Computed values

With rev-vdW-DF2//r²SCAN+rVV10, we obtain for the reaction 2 C8H17S* → C16H34S* + S* at a full inhibitor layer of 1-octanethiol (bound by OctSH → C8H17S* + ½ H2; 5.6 per nm²) on bare TiN(100) (1.78 nm² cell) (remark: r2SCAN+rVV10 missed its lab check on layers' densities and losses; a higher saddle may lie on the way) an activation energy E$_{a}$ of 1.84 eV.

Calculations on the reaction F* + HfCl4 → Cl* + HfFCl3 on amorphous HfO$_{2}$ with 6.7 × 10¹⁴ F atoms/cm² (1.19 nm² cell) with rev-vdW-DF2//r²SCAN+rVV10 (remark: r2SCAN+rVV10 missed its lab check on barriers; includes a rearrangement of the surface; one patch of a glass that a learned potential made; the saddle may be that of another motion; the slab has a lower form) yield an E$_{TS}$ − E$_{IS}$, with the adsorbed state as initial state (IS) of 0.58 eV.

With rev-vdW-DF2//r²SCAN+rVV10, we obtain for the reaction O-H* + Mn(EtCp)2 → O-Mn(EtCp)* + EtCpH (Mn(EtCp)2 = bis(ethylcyclopentadienyl)manganese) on a-SiO$_{2}$ with an OH site density of 4.1 sites/nm² (1.45 nm² cell) (remark: r2SCAN+rVV10 missed its lab check on barriers; includes a change of spin, on which the methods differ by about 1 eV; one patch of a glass that a learned potential made; the slab has a lower form) an E$_{TS}$ − E$_{IS}$, with the adsorbed state as initial state (IS) of 1.62 eV.